First-principles data

ZnInGaO<sub>4</sub> [#160], La<sub>Zn</sub> defect, ordered model, q = +1, n<sub>def</sub> = 1×10²⁰ cm⁻³, without phonon-carrier scattering | PBEsol (partly with r2SCAN force constants) + T-matrix and Boltzmann transport (remark: the same calculation in r2SCAN missed its lab check on dopants that give free carriers; the defect's scattering is probably a little low; the real, disordered material conducts heat much less well) | mean defect-induced phonon scattering rate at 0.5 THz: 0.36 ns⁻¹ | mean defect-induced phonon scattering rate at 1 THz: 12 ns⁻¹ | mean defect-induced phonon scattering rate at 2 THz: 130 ns⁻¹